{"compound": "H2O2 adsorbed on bare TiN(111), ending in Ti", "system": "coverage 1.08 per nm², reacted: split into 2 × OH (on Ti), 1 O-O bond opened", "method": "RPBE", "remark": "the slab's magnetism is unchecked", "shortest bond from adsorbate O to surface Ti [Å]": 2.15}